formula; case; method; remark; result
reaction Ru(CH2CHCH2)2(cod)* + O* → Ru(cyclo[CCH2CH2CHCHCH2CH2CH])(CH2CHCH2)2* + OH* on Ru(0001) precovered with 7.5 O per nm²; 1.59 nm² cell, cod: 1,5-cyclooctadiene; harmonic transition-state theory on r2SCAN+rVV10//rev-vdW-DF2; "the same calculation in rev-vdW-DF2 missed its lab check on clean surfaces' barriers; the barrier may be too high, as the path starts above the reactants' lowest state; may be too fast, as any rise to the separated fragments isn't counted"; "base-10 logarithm of the per-site forward rate constant in s⁻¹ at 200 °C and unit coverages -6.0; base-10 logarithm of the per-site forward rate constant in s⁻¹ at 300 °C and unit coverages -2.8; base-10 logarithm of the per-site forward rate constant in s⁻¹ at 400 °C and unit coverages -0.6"
amorphous 3:1:2 indium-gallium-zinc oxide; "Ga atom (bonded to 4 O; 3.76 Å from the defect) at an O vacancy holding one H (charge -1; as H on metal; the missing O was bonded to 1 In and 3 Zn; nearest metals Zn at 1.7 Å, Zn at 1.9 Å, In at 2.0 Å, Zn at 2.1 Å and Zn at 3.3 Å)"; r²SCAN; "not checked against measurements; a learned potential made the glass; it may ionize in a larger cell; metals trap two of the electrons, and in HSE06 such forms are almost never as stable as charge +1; without the cell's charged background, about 0.2 eV higher per unit of positive charge; with the core hole its sign may differ"; "initial-state chemical shift of the Ga 1s binding energy from its mean in the defect-free film -0.03 eV; initial-state Ga 1s core-level binding energy shift relative to the same atom in the defect-free structure 0.02 eV"